First-principles data

According to r2SCAN+rVV10, the reaction F* + H* → HF(g) (recombinative desorption) at neighbouring atoms of two dimers in one row (Si-F and Ge-H) on otherwise clean Si(001)-2×1 (2.36 nm² cell) (remark: not checked against measurements; the reference surface relaxed to a lower form) has a reaction energy (to the separated products) of 2.57 eV, a reaction energy (to the adsorbed products, before desorption) of 2.43 eV and a desorption energy of the gaseous product of 0.14 eV. According to hybrid DFT (HSE06), the Si(Hf)-Si(Hf) complex in baddeleyite-type HfO2 (N↑ − N↓ equivalent to 1 μB at q = +1 and 0 μB at q = 0) (remark: the host also self-traps holes; from an extrapolated curve; such barriers missed their lab check, and real ones can be far lower) has a classical capture barrier from the configuration-coordinate curves (hole capture at charge 0) of 0.03 eV and a Marcus capture barrier (hole capture at charge 0) of 0.05 eV. According to r2SCAN+rVV10, the reaction Si-O + H2 → Si-H + H-O of one molecule with one Si-O bond in Si30B8O72 model of borosilicate glass with four B for every 15 Si (at one 1.62 Å bond selected for a low transition-state energy, attacked Si coordinated by 4 O, leaving O by 1 B and 1 Si, Si–O–B angle 136°) (remark: this method missed its lab check on reaction energies; the glass is a bond-switching model) has a reaction energy (from the free gas and the empty glass, negative if favourable) of 0.86 eV. According to r2SCAN-D4//ωB97X-D3(BJ), the protonolysis reaction Ga(C2H5)3(g) + PH3(g) → Ga(C2H5)2(PH2)(g) + C2H6(g) has a reaction enthalpy at 298 K of -74.8 kJ/mol. According to DFT (r2SCAN), an In atom (bonded to 4 O and 1 H; to 5 O without the defect; 1.94 Å from the defect) at interstitial H (charge -1; as H on metal; nearest metals Ga at 1.8 Å, In at 1.9 Å, Ga at 2.6 Å, In at 2.8 Å and Zn at 3.5 Å) in amorphous InGaZnO4 (cooled at 3 K/ps) (remark: not checked against measurements; a learned potential made the glass; usually not the lowest form at this charge; includes a lasting rearrangement of the glass; without the cell's charged background, about 0.2 eV higher per unit of positive charge; with the core hole its sign may differ) has an initial-state In 1s binding-energy shift (relative to its element's mean in the defect-free film) of 0.05 eV and an initial-state In 1s binding-energy shift (relative to the same atom without the defect) of 0.07 eV. According to DFT (r2SCAN), an extra iridium atom in amorphous SiOₓ where x = 1.75 (q = +1, average of the lowest-energy sites of the cells) (remark: the glass is a bond-switching model) has a net spin moment of 0.0 μB. At the r2SCAN+rVV10 on r2SCAN geometries level, the recoil ejection of Ga from the surface of (110) face of In0.5Ga0.5As with no adsorbed species (Ga sitting 0.84 Å below the top atom, 3-fold coordinated to substrate As, kicked straight out along the normal, lateral cell area 1.46 nm², 0 K) (remark: not checked against measurements) shows a frozen-atom removal energy (to take neutral Ga far away with every atom frozen) of 6.04 eV. At the HISS level, near-interface O interstitial in SiO2/Si(111) (0.6 Å into Si, measured from interface 1, 2 Si bonds (q = 0), 2 Si bonds (q = -2)) (remark: one site in one model; one charge is only metastable; its rebonding leaves an atom further out short of a bond; the same calculation in HSE06 missed its lab check) shows a transition level above valence band of Si (0/-1) of 4.13 eV. At the RPBE//r2SCAN+rVV10 level, a neutral S atom on Si's site in clean Si(001)-2x1 with its in-plane lattice constant changed by +3.0% (surface cell area 2.51 nm²) (remark: r2SCAN+rVV10 missed its lab check; a bare dimer is flat rather than buckled in some state; its electronic state is in doubt; on this stretched face a flat dimer may be lower; the dopant has lost some of that site's bonds; the reference's carrier lies at the surface, so it depends on that one's depth) shows a segregation energy from the ninth atomic layer to the fourth atomic layer (between the dimer rows) (negative if favourable) of -0.32 eV and a segregation energy from the ninth atomic layer to the sixth atomic layer (negative if favourable) of -0.26 eV. According to DFT (PBEsol), θ-CuAl2(001)/WC-type TaN(0001) coincidence interface with Al and Ta terminations respectively, Cu on an Al site (3:15 surface-cell coincidence at 15° rotation, TaN strained by 0.1% and -3.7%, one antisite atom per 1.08 nm²) (remark: the same calculation in r2SCAN missed its lab check; an idealized interface, with no sites tried inside the TaN; the conductor would break within itself first; the fracture surfaces are metastable) has a Rice-Wang change in the work of separation per antisite atom (negative if embrittling) (antisite atom on the CuAl2 fracture surface) of -0.57 eV. According to B3LYP-D4/C-PCM with no outer waters, [Zr(C2H3O2)(OH)2(H2O)5]+ (solvent: water) (dodecahedral, singlet, ligand bound by 1 carboxyl O; ligand, in any protonation state: acetate) has a highest harmonic wavenumber of 3830 cm-1. In experiments on ZnS (phase not stated), the defect level above the valence band is 1 eV (for Cr, single donor (0/+)). At the hybrid DFT (HSE06) level, the point defect Cr(Zn) in zinc-blende ZnS in F-43m (N↑ − N↓ equivalent to 3 μB at q = +1 and 4 μB at q = 0) shows a transition level above valence band (+1/0) of 0.86 eV and a transition level below conduction band (+1/0) of 2.51 eV. According to optB86b-vdW on r2SCAN geometries, V on Ti's site in TiTaN2 in I41/amd (an ordered alloy) (remark: not checked against measurements) has a solution energy (against bulk V and bulk Ti) of 1.69 eV. At the LAK on r2SCAN geometries level, an H atom (of a hydroxyl; nearest O at 0.969 and 2.55 Å; its O has Ga at 1.87 Å (which has 4 O), Ga at 2.22 Å (5 O)) at interstitial H (charge +1; as a hydroxyl; nearest metals Ga at 2.4 Å, Ga at 2.7 Å, Ga at 3.1 Å, Ga at 3.3 Å and Ga at 3.3 Å) in amorphous form of Ga2O3 (remark: such values missed their lab check, which had only other elements; a learned potential made the glass) shows a quadrupole coupling C_Q of ²H of 0.294 MHz and a field-gradient asymmetry η of 0.07. According to DD-r2SCAN, the V(C)-F(C) complex in 4H-SiC (h and k C sites, moment 0 μB for q = +1 and 1 μB for q = 0, metastable structure for q = 0) (remark: it has rearranged away from the named sites; from an extrapolated curve; such barriers missed their lab check, and real ones can be far lower) has a classical capture barrier from the configuration-coordinate curves (electron capture at charge +1) of 0.18 eV. At the ωB97X-D3(BJ) level, the homogeneous gas reaction SiCl(CH3)3 + SiHCl → CH3SiHClSiCl(CH3)CH3 (bond insertion) shows a reaction entropy at 298 K and 1 bar of -152.7 J/(mol K) and a zero-point contribution to the reaction enthalpy of 10.1 kJ/mol.